First-principles data

| Formula | Symmetry | System | Theory | Remark | Result |
|---|---|---|---|---|---|
| zinc-blende SiGe | F-43m | vacancy of Ge next to a vacancy of Si, an ordered alloy, in its lowest form at each charge | HSE06 | the spin is unsure; it may have changed its form; a charge isn't stable at this strain; not checked against measurements | (-2/-3) transition level above the valence band maximum under -2% biaxial (001) in-plane strain, for the lowest-energy orientation 0.592 eV |
| MoF on Mo/N-terminated β-Mo2N(001) | - | - | rev-vdW-DF2 | - | shortest Mo(adsorbate)–Mo(surface) bond length 2.57 Å; Mo–F bond distance in the adsorbate 1.89 Å |
| H-covered Ru(0001) (θ = 1 ML, fcc sites) | - | Cl atom (bonded to Al; one of 3 alike) of intact adsorbed AlCl3, coverage 0.99 × 10¹⁴ cm⁻² | r²SCAN+rVV10 | - | Cl–Al bond length 2.13 Å; height along the surface normal, measured from the adsorbate-free slab's topmost heavy atom 3.5 Å |
| GaAl7N8 | Cm | Cl on N's site, an ordered alloy, on the 4b site with 3 Al + 1 Ga neighbours at a mean 1.90 Å | HSE06 | a lower state may be missing | most positive thermodynamically stable charge state 2 e; lowest stable defect charge state 0.00 e |
| Al2Ti | Cmmm | Ti on Al's site paired with one Al vacancy, with the a axis shorter than b | RPBE | the same calculation in r2SCAN missed its lab check on diffusion in compounds; uses lower magnetic states in which it wasn't relaxed | activation energy for migration along [001] 1.29 eV; defect formation energy plus migration barrier along the c axis, stoichiometric crystal at 300 °C 3.79 eV |
| unmodified molybdenum (110) | - | ordered monolayer of the phosphonic acid C11H25O4P (R-PO(OH)2 → RPO3H* + ½ H2, R = 11-hydroxyundecyl), 2-molecule cell, 4.09 molecules/nm² | rev-vdW-DF2 | not checked against measurements | per-molecule reaction energy ΔEr (from the uncoated surface and gaseous reactant, ΔEr < 0 favorable) -3.65 eV; reaction energy per unit area relative to the uncoated surface and gas-phase molecules (negative = favorable) -14.9 eV/nm²; bare-substrate work function 4.83 eV |
| product surface of O-H* + MoOCl4 → O-MoOCl3* + HCl on methylated amorphous SiO2 (a model for SiOCH with 2.8 Si-CH3 and 1.4 OH per square nanometer) | - | reaction MoOCl3* + H2 → MoHCl3(OH)*, surface cell area 1.45 nm², p = 10 Pa | transition-state theory on HSE06-D3(BJ)//r²SCAN+rVV10 | not checked against measurements; one patch of a glass that a learned potential made; the reference surface relaxed to a lower form; the slab may have a lower form; with estimated vibrations | decadic logarithm of the rate coefficient in s⁻¹ for reaction out of the adsorbed state at 250 °C -10.5 |
| InP | - | point defect N_{P} | r²SCAN+rVV10 with HSE06 band edges | - | only stable charge state 0.00 e |
| V_O near the interface of amorphous HfO2 deposited on monolayer WS2 | - | within a-HfO2, 3.2 Å beyond interface 1, first shell of 3 Hf | HSE06+D3(BJ) | one site in one model | net spin moment, q = 0 0.00 μB; d(Hf–Hf), shortest across the vacancy in the 0 charge state 3.15 Å |
| gas-phase formation of MoO(CH3)Cl2 and Al(CH3)2Cl from MoOCl3 and Al(CH3)3 via ligand exchange | - | - | ωB97X-D3(BJ) | - | distance between the Mo and Cl atoms of the reacting bond in the first reactant 2.24 Å; Mayer's bond order for the reacting molybdenum-chlorine bond in the first-listed reactant 1.09; Hirshfeld charge of Mo in the first reactant 0.76 e; R_Al–C (reacting bond in reactant 2) 1.96 Å; MBO(Al–C) for the reacting bond in the second reactant 1.05; Hirshfeld charge on Al in the second reactant 0.59 e |
| 4H-SiC(0001), with one H on each top Si atom | - | band of the Si-H stretch of SiH bonded to three C (12 modes per cell), 1.0 nm² cell | PBEsol | - | intensity-weighted harmonic frequency ΣI_iω_i/ΣI_i 2131 cm-1 |
| CoSi | P213 | off-center S on Co's site | r²SCAN + defect scattering theory | not checked against measurements; only the initial slope, as a whole at.% may add far less; may not be converged with the cell's size | specific residual resistivity (dilute limit) 1410 μΩ cm per at.% |